DFT results

Within DFT-LDA, AlGa5N6 (space group P31m, trigonal) is found to have an effective mass of electrons of 0.19 m₀.
Within CHGNet 0.3.0 (machine-learned potential), InZn8Y2Na (space group Pmm2, orthorhombic) (+1.6% uniaxial strain along [001]) is found to have an atomic volume of 20 Å3/atom.
Ga2Fe3Mn3 (space group Amm2, orthorhombic) (-1.5% biaxial strain in the (010) plane) was studied in DFT (PBEsol), where its spin polarisation near the Fermi level equals 12.71 %, its maximum local spin moment equals 2.036 Bohr magnetons and its half-trace of the in-plane stress tensor (compression negative) equals -1.555 GPa.
Within PBEsol+U, FeBi2ScO6 (space group R3, rhombohedral) (remark: doubtful) is found to have an effective mass of electrons of 2.49 m₀.
Within SevenNet-l3i5 (machine-learned potential), ThNi2Ge2 (space group I4/mmm) (+1.5% biaxial strain in the (001) plane) is found to have an atomic volume of 17 Å3/atom.
Within MACE-MPA-0 (machine-learned potential), Ru5Ir (space group P-6m2) (+2.4% uniaxial strain along [1-100]) is found to have an atomic volume of 14 Å3/atom.
Ti2CaBaO6 (space group Imm2, orthorhombic) was studied in DFT (PBE) (remark: doubtful), where its hole eff. mass (directional harmonic avg.) equals 1.413 m₀.
Pt2GaSb (space group Pmn21) was studied in DFT (PBEsol), where its atomic volume equals 18 Å3/atom.
scandium oxysulphide (space group P6_3/mmc, hexagonal) (+1.5% uniaxial strain along [1-100], other dimensions held) was studied in DFT (PBE), where its effective mass of electrons equals 0.81 m₀.
TaNbCN (space group P4/mmm) (-1.2% biaxial strain in the (001) plane) was studied in MACE-MPA-0 (machine-learned potential), where its total energy per atom referenced to zero strain equals 7.830 meV per atom and its half-trace of the in-plane stress tensor (compression negative) equals -9.674 GPa.
Within DFT-LDA, V4Sn2C3Ge3 (space group P3m1, trigonal) is found to have an average DOS within approximately ±0.4 eV of the Fermi level of 0.809 states/eV per atom, a spin polarisation near the Fermi level of 6.20 % and a maximum local spin moment of 1.595 Bohr magnetons.
Within DFT (PBE), Ge2BiGa3Se8 (space group C222) is found to have an atomic volume of 24 Å3/atom.